Simulation summary

| compound | symmetry | case | method | remark | defect formation energy [eV] |
|---|---|---|---|---|---|
| trigonal Hf₃S₃Se₂Te | P3m1, No. 156 | neutral vacancy on the hafnium sublattice (V_Hf) (next to 3 S), 36-site supercell, all Δμ = 0 relative to the elemental phases | mBEEF | doubtful: it includes the strain energy of another functional's geometry | 4.4 |
| trigonal CMoN₂Nb₂ | P3m1, No. 156 | neutral vacancy on the molybdenum sublattice (V_Mo), 24-site supercell, all Δμ = 0 relative to the elemental phases | WC | doubtful: it includes the strain energy of another functional's geometry | 5.5 |
| filled beta-Mn-type Mo₃NNi₂ | - | neutral vacancy on the nickel sublattice (V_Ni), 24-site supercell, all Δμ = 0 relative to the elemental phases | DFT (r2SCAN) | - | 2.5 |
| hexagonal BaGe₂Ni₃ | P6₃/mmc, No. 194 | neutral germanium-on-nickel antisite defect (Ge_Ni) (12-fold site), 36-site supercell, all Δμ = 0 relative to the elemental phases | r²SCAN+rVV10 | - | 0.3 |
| trigonal IrLaSr | P3m1, No. 156 | neutral lanthanum-on-iridium antisite defect (La_Ir), 27-site supercell, all Δμ = 0 relative to the elemental phases | PET-MAD-S 1.6 (machine-learned potential) | - | 1.6 |
| tetragonal Ag₄Ba₂GeSn₃ | P4̄m2, No. 115 | neutral germanium self-interstitial (Geᵢ), 30-site supercell, all Δμ = 0 relative to the elemental phases | BEEF-vdW | doubtful: it includes the strain energy of another functional's geometry | 1.9 |
| BaSrMgPd | R3m | neutral H interstitial, 28-atom cell, from the pure elements | hybrid DFT (HSE06) | doubtful: it includes the strain energy of another functional's geometry | -0.5 |
| CrTiZrN3 | I4mm | neutral Cr-on-Zr antisite, 30-atom cell, from the pure elements | PET-OMat-S (machine-learned potential) | - | 2.6 |
| monoclinic Fe₅Mn₂Ni₃ | P2/m, No. 10 | neutral vacancy on the nickel sublattice (V_Ni) (next to 8 Fe and 4 Ni), 40-site supercell, all Δμ = 0 relative to the elemental phases | PET-OMat-S (machine-learned potential) | - | 1.9 |
| HfNbCN | P3m1 | neutral Nb vacancy (next to 3 C and 3 N), 32-atom cell, from the pure elements | DFT-PBEsol | - | 4.8 |
| triclinic HgSeTe₂Zn₂ | P1, No. 1 | neutral mercury self-interstitial (Hgᵢ), 24-site supercell, all Δμ = 0 relative to the elemental phases | DFT (r2SCAN) | - | 1.9 |
| tetragonal AsMnRu₂ | P4/mmm, No. 123 | neutral vacancy on the arsenic sublattice (V_As), 32-site supercell, all Δμ = 0 relative to the elemental phases | r²SCAN+rVV10 | - | 1.5 |
| trigonal Cs₃FH₂ | P3̄m1, No. 164 | neutral vacancy on the cesium sublattice (V_Cs) (next to 3 F and 3 H), 24-site supercell, all Δμ = 0 relative to the elemental phases | PET-OMat-S (machine-learned potential) | - | 2.2 |
| tetragonal AlAsGaSb | P4̄m2, No. 115 | neutral copper interstitial (Cuᵢ), 32-site supercell, all Δμ = 0 relative to the elemental phases | r²SCAN+rVV10 | - | 1.8 |
| rhombohedral Cl₆KNa₂Y | R3, No. 146 | neutral vacancy on the chlorine sublattice (V_Cl) (site 1 of 2), 30-site supercell, all Δμ = 0 relative to the elemental phases | r²SCAN+D3(BJ) | - | 5.0 |
| trigonal Al₈HfSc₃ | P3m1, No. 156 | neutral carbon interstitial (Cᵢ), 36-site supercell, all Δμ = 0 relative to the elemental phases | DFT-PBEsol | - | 1.5 |
| monoclinic Al₄AsGa₂N₅ | Cm, No. 8 | neutral vacancy on the nitrogen sublattice (V_N) (site 3 of 5), 24-site supercell, all Δμ = 0 relative to the elemental phases | hybrid DFT (HSE06) | doubtful: it includes the strain energy of another functional's geometry | 2.6 |
| Ba2SrCaSe4 | P2/m | neutral Ba interstitial, 32-atom cell, from the pure elements | SevenNet-l3i5 (machine-learned potential) | - | 1.0 |
| trigonal CNb₁₀Si₆ | P3̄1m, No. 162 | neutral vacancy on the niobium sublattice (V_Nb) (site 3 of 3), 34-site supercell, all Δμ = 0 relative to the elemental phases | PET-OMAD-S (machine-learned potential) | - | 3.6 |
| monoclinic AlAs₆Ga₂In₃ | Pm, No. 6 | neutral gallium self-interstitial (Gaᵢ), 24-site supercell, all Δμ = 0 relative to the elemental phases | PBEsol+D3 | doubtful: it includes the strain energy of another functional's geometry | 1.8 |
| cubic AsCr₃ | Pm3̄n, No. 223 | neutral carbon interstitial (Cᵢ), 32-site supercell, all Δμ = 0 relative to the elemental phases | DFT-PBEsol | - | 3.9 |
| La6As2P3Se | P-1 | neutral As-on-P antisite (site 2 of 2), 36-atom cell, from the pure elements | PET-OMat-S (machine-learned potential) | - | 0.1 |
| rhombohedral FeHf₂Mn₃ | R3̄m, No. 166 | neutral hafnium-on-iron antisite defect (Hf_Fe), 24-site supercell, all Δμ = 0 relative to the elemental phases | DFT (r2SCAN) | - | 1.4 |
| cubic AgGaLaSc | F4̄3m, No. 216 | neutral vacancy on the silver sublattice (V_Ag), 32-site supercell, all Δμ = 0 relative to the elemental phases | BLYP | doubtful: it includes the strain energy of another functional's geometry | 0.4 |